We ran HSE06 on the complex formed by an interstitial Li atom and a Sr-for-Hf substitution in monoclinic HfO₂ in P2₁/c (charge 0, spin 1/2, about C1 symmetry, nucleus: Hf with 7 O at 2.02 to 2.70 Å and 1 Li at 2.57 Å, 2.7 Å from the atom with the most spin) (remark: this charge is never the stable one) and found that its N↑ − N↓ in the atom's Voronoi cell is -0.013 electrons, its net p-electron spin within the atom's projector augmented-wave sphere is -0.001 electrons and its integrated d spin density inside the atomic PAW sphere is -0.012 electrons.

When the intermediate in the aqueous cleavage of the Si-O bond of Si(OH)2-O in the ring Si(OH)2O(SiH2O)3 (a cluster model of SiO2) by HO2⁻ (keeping its O-O bond) (3 further explicit waters, etchant at 1 mol/L, associative path; at this point: adduct) is calculated with B3LYP-D4/C-PCM, the interatomic distance r(Si-O) for the bond to the departing group is 1.689 angstrom.

When Cd-doped layered hexagonal ZnO (25% of cation sites, layers held flat) (epitaxially strained to the (0001) plane of the wurtzite phase at +1% biaxial strain, single Zn₃₆Cd₁₂O₄₈ SQS) is calculated with HSE06 on r2SCAN+rVV10 geometries (remark: not checked against measurements), the energy difference from the wurtzite film, E − E_film(wurtzite) is 227.6 meV per formula unit.

When one Ar atom in a-InGaZnO₄ (one amorphous cell, at the diffusion path's bottleneck, nearest atom 0.75 Å from its center in the gas-free matrix, minimum penetrant–matrix distance Ar–In 2.70 Å) is calculated with r2SCAN+rVV10 (remark: a learned potential made the glass; bonds of the glass change; the gas only turns or shifts at the saddle; a lower path may be missing), the length of the activated jump is 0.4 angstrom, the max net atomic shift over the hop (glass atoms only) is 2.4 angstrom, the single-jump E_a from the less stable side (coarser settings) is 1.12 eV and the E_m of that single hop from its lower-energy site (coarser settings) is 1.49 eV.

We ran r2SCAN on an In atom (bonded to 5 O; to 6 O without the defect; 2.36 Å from the defect) at an O vacancy (charge 0; the missing O was bonded to 3 In and 1 Zn; nearest metals In at 1.6 Å, In at 2.1 Å, In at 2.4 Å, Zn at 2.7 Å and In at 3.7 Å) in amorphous indium zinc oxide with an atomic In:Zn ratio of 2:1 (remark: not checked against measurements; a learned potential made the glass; it may ionize in a larger cell; with the core hole its sign may differ) and found that its initial-state In 1s binding energy relative to the average for indium in the defect-free film is 0.38 eV and its defect-induced initial-state shift in the In 1s binding energy of the same atom is 0.34 eV.

We ran ωB97M-V/SMD//B3LYP-D4 with 12 explicit outer waters and a learned potential's vibrations on the aqueous conversion of [Hg(C2H3O2)2(H2O)4] (octahedral, singlet, ligand bound by 2 carboxyl O) to [Hg(C2H3O2)2(H2O)3] (square pyramidal, singlet, ligand bound by 2 carboxyl O) (balanced by liquid water; ligand, in any protonation state: acetate) (remark: not checked against measurements; unsure by about 10 kJ/mol) and found that its ΔG°(25 °C) is 3.0 kJ mol⁻¹.

We ran r2SCAN on Ge interstitial migration in cubic BAs in F4̄3m (path: the lowest for long-range travel, charge 0) (remark: not checked against measurements) and found that its migration barrier E_m is 2.02 eV, its migration volume ΔV_m = ∂E_m/∂P is -3.2 Å^3, its minimum ∂E_m/∂ε_biax over orientations, (001) plane, tensile strain positive is -46 meV/%, its highest slope of migration energy vs. tensile biaxial strain in the (001) plane among hop orientations is 164 meV/%, its smallest signed change in migration barrier per unit tensile strain over all orientations, uniaxial stress along [110] is -86 meV/% and its upper limit over orientations of the slope of hopping barrier versus tensile strain, uniaxial loading along [110] is 130 meV/%.

We ran ωB97X-D3(BJ) on the activated complex in the gas-phase protolytic reaction between SiBr₂I₂ and HI that yields SiBrI₃ and HBr (on the singlet potential energy surface) and found that its imaginary frequency magnitude is 422 cm^-1, its r(Br–I) for the extra bond linking the two reactants is 3.31 angstrom, its Mayer bond index of the additional Br–I bond joining the two reactants is 0.12 and its Hirshfeld fragment charge (first reactant) is 0.04 e.